Calculated properties

B11 TiAu (space group P4/nmm), +3% biaxial strain in the (110) plane | AM05 | density of states within about 0.2 eV of the Fermi level 0.535 states/eV per atom | mean Fermi velocity 4.015 10⁵ m/s | energy relative to the unstrained cell 27.30 meV/atom | mean in-plane stress, positive in tension 8.202 GPa
tetragonal In3P2As (space group I-4m2) | MACE-MPA-0 (machine-learned potential) | volume 27.6 Å³ per atom
tetragonal SrCaTe4 (space group P4/nbm), uniaxial strain ε = -0.8% along [110] | HSE06 | computed smallest direct gap 1.639 eV | energy relative to the unstrained cell 0.815 meV/atom | uniaxial stress, positive in tension -0.779 GPa
hexagonal YbPdAs (space group P-62m), at 6 GPa | PBEsol (remark: doubtful: two programs disagree under PBEsol) | density of states within about 0.2 eV of the Fermi level 0.468 states/eV per atom
chalcopyrite MgGeP2 | MS1 | formation energy -0.39 eV per atom
monoclinic Al7P6Sb (space group Cm), +1.5% uniaxial deformation along [010], cell otherwise fixed | BEEF-vdW | hole mass (harmonic mean over directions) 0.381 m_e
orthorhombic Sr4Pt3P (space group Pmm2) | r²SCAN | elastic Debye temperature 206.8 K
orthorhombic Ti2Zn3Al3 (space group Pmmm) | LDA | computed band gap 0.00 eV
Y4As3P (space group Pm-3m) | PET-OMat-S (machine-learned potential) | longitudinal speed of sound in a polycrystal 5.227 km/s | transverse speed of sound in a polycrystal 3.105 km/s | elastic Debye temperature 353.6 K
orthorhombic CH3Cl (space group Cmc2_1) | HSE06+BSE | binding energy of the lowest direct exciton 2.753 eV | energy of the lowest bright exciton 5.965 eV | refractive index at 589 nm with excitons 1.660
orthorhombic CaVCrB6 (space group Imm2), (001) biaxial strain, ε = -0.8% | r²SCAN | density of states within about 0.2 eV of the Fermi level 0.366 states/eV per atom | energy relative to the unstrained cell 1.692 meV/atom | mean in-plane stress, positive in tension -3.670 GPa
monoclinic Ag2Sb2MnSe6 (space group C2/c) | r2SCAN+rVV10 (remark: doubtful: it includes the strain energy of another functional's geometry) | formation energy -0.33 eV per atom